DFT results

PBE spin-spin tensor run on ClV⁺ center in 3C-SiC with a back Sn atom under (−2, −2, −2)% strain finished: ZFS parameter D = 1606 MHz, non-axial zero-field splitting parameter E = 68.3 MHz